In experiments on the (110) surface of Cs (Im-3m), the work function is 2.18 eV (bcc, single crystal, (110) face). With r²SCAN, we obtain for the (110) face of cesium (Cs) (Im-3m) (terminated by a half layer of Cs, with Cs beneath) a work function of 1.89 eV.
With r²SCAN, we obtain for the (110) face of CaAu5Zn (I-4m2) (CaAu2-terminated, with Au beneath) a work function of 3.98 eV.
Calculations on the (103) face of Fe2Al3 (I4/mmm) (Fe-terminated, with Al beneath) with r²SCAN yield a work function of 4.47 eV.
With r2SCAN+rVV10, we obtain for the (10-10) face of BaPdSb (P-6m2) (Ba-terminated, with Sb beneath) a work function of 2.02 eV.
Calculations on the (001) surface of Sc2Mg2PtAuZn2 (P-4m2) (ending in half a plane of AuZn over ScMg) with r²SCAN yield a work function of 4.00 eV.
Calculations on the (100) surface of NiPd3Si4 (P21/m) (ending in Si over Si and 4 Pd) with r²SCAN yield a work function of 4.92 eV.
With r²SCAN, we obtain for the (011) face of manganese tetraboride (MnB4) (Immm) (B-terminated, with B beneath) a work function of 5.24 eV.
Calculations on the (0001) face of NdMgGa (P-62m) (Mg3Ga2-terminated, with Nd3Ga beneath) with r²SCAN yield a work function of 3.65 eV.